Yttrium incorporated on the zirconium sublattice paired with hydrogen at an interstitial site (Y_Zr–H_i) in monoclinic ZrO2 (charge -1, spin 1/2, about C1 symmetry, nucleus: Zr with 7 O at 2.14 to 2.26 Å and 1 H at 2.35 Å, with the most spin) was studied in DD-PBE0 on HSE06 geometries (remark: hardly checked against measurements for such a metal; this charge is never the stable one; the orbital term is left out, and may be large; the isotropic part lacks core polarization), where its Zr-91 spin-dipolar hyperfine constant A_dip (A∥ = A_iso + 2A_dip) equals -10.9 MHz.